First-principles data

ordered In0.75Ga0.25Se [Cmmm] / GGA-PBE / density of states within about 0.2 eV of the Fermi level: 0.378 states/eV per atom
CoAg [R-3m], +2.25% uniaxial strain along [0001] / LDA / density of states within about 0.2 eV of the Fermi level: 1.192 states/eV per atom / mean Fermi velocity: 3.120 10⁵ m/s / spin polarisation near the Fermi level: -74.07 % / largest spin moment on one atom: 1.657 μB / energy relative to the unstrained cell: 4.503 meV/atom / uniaxial stress, positive in tension: 4.916 GPa
Ca2 Cu1 Ge1 [Amm2], at the lattice parameters of Ca2AgGe / GGA-PBE / density of states within about 0.2 eV of the Fermi level: 0.622 states/eV per atom / mean Fermi velocity: 3.702 10⁵ m/s
WRuCuAl [Pmmm], at 2.5 GPa / WC / density of states within about 0.2 eV of the Fermi level: 0.471 states/eV per atom / mean Fermi velocity: 5.124 10⁵ m/s
S2 Se2 V1 W1 [P-6m2], at 2 gigapascals / PBE+D3(BJ) / density of states within about 0.2 eV of the Fermi level: 0.261 states/eV per atom / spin polarisation near the Fermi level: -7.98 % / largest spin moment on one atom: 0.755 μB
ordered HgSe0.5Te0.5 [R-3m] / LDA / density of states within about 0.2 eV of the Fermi level: 0.524 states/eV per atom / mean Fermi velocity: 6.470 10⁵ m/s
Pt3TeSe5 [P3m1], +1.5% biaxial strain in the (0001) plane / GGA-PBE (remark: doubtful: the average over energy may be far from the value at the Fermi level itself, and can even change the other way) / density of states within about 0.2 eV of the Fermi level: 0.271 states/eV per atom
Cu2 F1 N1 [P-4m2], at 10 gigapascals / GGA-PBEsol / density of states within about 0.2 eV of the Fermi level: 0.300 states/eV per atom / mean Fermi velocity: 3.677 10⁵ m/s
hafnium ditelluride (HfTe2) [P-3m1], under uniaxial strain of -1.5% in the [1-100] direction / r2SCAN+rVV10 / density of states within about 0.2 eV of the Fermi level: 0.170 states/eV per atom / mean Fermi velocity: 4.095 10⁵ m/s / energy relative to the unstrained cell: 1.684 meV/atom / uniaxial stress, positive in tension: -1.191 GPa
Hg3 S1 Se2 [P-3m1] / GGA-PBEsol (remark: doubtful) / density of states within about 0.2 eV of the Fermi level: 0.462 states/eV per atom
Nb6PtPd [P4/mmm], on the lattice of W6PtPd / RPBE / density of states within about 0.2 eV of the Fermi level: 1.174 states/eV per atom
B2 ScAg [Pm-3m] / GGA-PBE / density of states within about 0.2 eV of the Fermi level: 0.870 states/eV per atom / mean Fermi velocity: 4.298 10⁵ m/s